Simulation summary

Crystal	System	Method	Remark	min E$_{seg}$ vs. substitutional solute in bulk Ru (E$_{seg}$ < 0: segregation favored) [eV]
W at the (10-13)[1-210] symmetric tilt grain boundary of hcp Ru	1 solute atom per 0.67 nm²	r2SCAN	this method missed its lab check	-0.28